Computed values

At the rev-vdW-DF2 level, SiH₂Br₂* on Si-terminated HfSi(210) (cell axes b < c < a) (remark: some starts fell apart, so it may be short-lived) shows a ΔZPVE on adsorption of -0.02 eV, a q_ads (Bader) of -1.01 e, an adsorption-induced work function change at a coverage of one adsorbate per 1.07 nm² of 0.27 eV and a largest harmonic frequency of the adsorbed species of 2148 cm^-1. At the rev-vdW-DF2 level, CH3C(CH3)O adsorbed on Si-terminated C54-TiSi2(111) shows a ΔZPVE on adsorption of 0.05 eV, a q_ads (Bader) of -1.32 e, an adsorption-induced work function change at a coverage of one adsorbate per 1.36 nm² of -0.36 eV and a largest harmonic frequency of the adsorbed species of 3010 cm^-1. At the rev-vdW-DF2 level, atomic Br adsorbed on Mo/Si-terminated tetragonal MoSi2(110) shows a ΔZPVE on adsorption of 0.02 eV, a q_ads (Bader) of -0.51 e, an adsorption-induced work function change at a coverage of one adsorbate per 1.25 nm² of 0.42 eV and a largest harmonic frequency of the adsorbed species of 167 cm^-1. According to rev-vdW-DF2, CH3CH(CH3)CH2CH(CH3)CH3 adsorbed on Ru(10-11) has a ΔZPVE on adsorption of -0.05 eV, a q_ads (Bader) of 0.02 e, an adsorption-induced work function change at a coverage of one adsorbate per 0.93 nm² of -1.10 eV and a largest harmonic frequency of the adsorbed species of 3013 cm^-1. At the rev-vdW-DF2 level, the cyclic adsorbate CH(SiH₃)CHCHCHCH on the silicon-terminated (011) facet of RhSi (MnP-type phase, lattice constants b < a < c) (remark: a pose with a barely broken bond is lower; some starts fell apart, so it may be short-lived) shows a ΔZPVE on adsorption of -0.03 eV, a q_ads (Bader) of -1.06 e, an adsorption-induced work function change at a coverage of one adsorbate per 1.58 nm² of -0.37 eV and a largest harmonic frequency of the adsorbed species of 3046 cm^-1. According to rev-vdW-DF2, Al(N(CH3)2)2I adsorbed on Al-terminated Al3Ta(110) has a ΔZPVE on adsorption of 0.05 eV, a q_ads (Bader) of -0.90 e, an adsorption-induced work function change at a coverage of one adsorbate per 1.4 nm² of -0.29 eV and a largest harmonic frequency of the adsorbed species of 3012 cm^-1. According to rev-vdW-DF2, Mo(C₆H₆)₂* on the Mo/N-terminated β-Mo₂N(001) surface has a ΔZPVE on adsorption of -0.11 eV, a q_ads (Bader) of -0.59 e, an adsorption-induced work function change at a coverage of one adsorbate per 1.62 nm² of -0.55 eV and a largest harmonic frequency of the adsorbed species of 3094 cm^-1. According to rev-vdW-DF2, HN(CH3)2 adsorbed on Si-terminated NiSi2(111) has a ΔZPVE on adsorption of 0.08 eV, a q_ads (Bader) of -0.01 e, an adsorption-induced work function change at a coverage of one adsorbate per 1.15 nm² of -1.12 eV and a largest harmonic frequency of the adsorbed species of 3271 cm^-1. At the rev-vdW-DF2 level, AlCl on Mo(321) shows a ΔZPVE on adsorption of 0.04 eV, a q_ads (Bader) of 0.06 e, an adsorption-induced work function change at a coverage of one adsorbate per 1.11 nm² of -0.06 eV and a largest harmonic frequency of the adsorbed species of 324 cm^-1. At the rev-vdW-DF2 level, Al(C2H5)2(acac) adsorbed on Al-terminated θ-CuAl2(001) (acac: acetylacetonate) shows a ΔZPVE on adsorption of -0.02 eV, a q_ads (Bader) of -1.71 e, an adsorption-induced work function change at a coverage of one adsorbate per 1.83 nm² of -0.17 eV and a largest harmonic frequency of the adsorbed species of 3057 cm^-1. According to rev-vdW-DF2, MoO₂Cl₂ adspecies on the Si termination of Mo₃Si(110) has a ΔZPVE on adsorption of 0.02 eV, a q_ads (Bader) of -2.79 e, an adsorption-induced work function change at a coverage of one adsorbate per 1.35 nm² of 0.48 eV and a largest harmonic frequency of the adsorbed species of 626 cm^-1. At the rev-vdW-DF2 level, CH₃F on Rh(211) shows a ΔZPVE on adsorption of 0.02 eV, a q_ads (Bader) of -0.02 e, an adsorption-induced work function change at a coverage of one adsorbate per 1.07 nm² of -0.40 eV and a largest harmonic frequency of the adsorbed species of 3058 cm^-1. At the rev-vdW-DF2 level, SiH₃OCH(CH₂N(CH₃)₂)(CH₃) on Ni(111) shows a ΔZPVE on adsorption of -0.08 eV, a q_ads (Bader) of 0.13 e, an adsorption-induced work function change at a coverage of one adsorbate per 0.85 nm² of -0.47 eV and a largest harmonic frequency of the adsorbed species of 3049 cm^-1. According to rev-vdW-DF2, SiF₄ adsorption on Ni-terminated δ-Ni₂Si(100), axes ordered b < a < c has a ΔZPVE on adsorption of 0.01 eV, a q_ads (Bader) of -0.06 e, an adsorption-induced work function change at a coverage of one adsorbate per 1.05 nm² of -0.20 eV and a largest harmonic frequency of the adsorbed species of 989 cm^-1. According to rev-vdW-DF2, the AlHCl₂ adsorbate on the Al/Ir-terminated IrAl(110) facet (remark: a bond is so stretched that an adsorbate may be little more than its pieces) has a ΔZPVE on adsorption of 0.03 eV, a q_ads (Bader) of 0.35 e, an adsorption-induced work function change at a coverage of one adsorbate per 1.02 nm² of 0.43 eV and a largest harmonic frequency of the adsorbed species of 1966 cm^-1. According to rev-vdW-DF2, CH3CHNCH3 adsorbed on Ru/Si-terminated CsCl-type RuSi(110) has a ΔZPVE on adsorption of 0.05 eV, a q_ads (Bader) of 0.06 e, an adsorption-induced work function change at a coverage of one adsorbate per 0.97 nm² of -1.40 eV and a largest harmonic frequency of the adsorbed species of 3042 cm^-1.